Task: estimate the GGA-PBEsol result for the (0 1 0) As1 B3 N1 P1 surface (space group Cm) (8.9-Å-thick slab).
Answer: CBM depth below vacuum 4.42 eV

Task: estimate the r2SCAN+SOC result for the (0 1 0) Cs2 Pd1 S2 surface (space group Immm) (11.0-Å-thick slab).
Answer: CBM depth below vacuum 3.16 eV

Q: What does HSE give for the (10-10) Bi1 Ca1 Cu1 surface (space group P6_3mc) (15.9-Å-thick slab) (remark: doubtful)?
A: The CBM depth below vacuum is 3.87 eV.

Q: What does GAM give for a sheet of In8Te5SeS2 (remark: doubtful)?
A: The CBM depth below vacuum is 4.16 eV.

Task: estimate the HSE12s result for the (1 0 0) wurtzite-derived orthorhombic zinc tin nitride surface (space group Pna2_1) (8.8-Å-thick slab).
Answer: CBM depth below vacuum 4.71 eV

Q: What does r²SCAN give for the (11-20) Ag2 Se1 Sr1 Te1 surface (space group P3m1) (6.8-Å-thick slab)?
A: The CBM depth below vacuum is 2.97 eV.

Task: estimate the r²SCAN result for the (0 0 1) S3 Sn1 Sr2 surface (space group C2/c) (7.9-Å-thick slab).
Answer: CBM depth below vacuum 1.41 eV

Task: estimate the SOGGA result for the (1 0 0) Ba1 Ca1 Ge1 surface (space group Pnma) (4.2-Å-thick slab).
Answer: CBM depth below vacuum 2.11 eV

Q: What does PBEsol+D3(BJ) give for the (10-10) Cd1 Hg1 S2 surface (space group R-3m) (5.9-Å-thick slab)?
A: The CBM depth below vacuum is 4.18 eV.

Task: estimate the optB88-vdW result for the (11-20) Al4 N3 P1 surface (space group P3m1) (4.9-Å-thick slab).
Answer: CBM depth below vacuum 3.82 eV

Task: estimate the HISS result for the (1 1 0) silver aluminate surface (space group I-42d) (5.2-Å-thick slab).
Answer: CBM depth below vacuum 3.46 eV

Q: What does HSE give for the (10-10) surface of CdSn3Se4 (space group R-3m) (4.8 Å film) (remark: doubtful: the cells may differ in a second way, such as a distortion that only some of them made, so their differences needn't come from the stated change)?
A: The CBM depth below vacuum is 3.85 eV.